DFT results

crystal	symmetry	method	remark	result
YHfPt4Al2	P-6m2	r2SCAN	-	density 12.84 g/cm^3; average nearest-neighbor distance ⟨dNN⟩ 2.655 Å; lattice constant a 4.279 Å; c-axis lattice parameter 8.985 Å; average distance from the Hf site to its 14 nearest neighbors 3.046 Å
MnCrAl	P4/nmm	r2SCAN	without LO-TO splitting	highest phonon wavenumber at q = 0 (without LO–TO splitting) 418 1/cm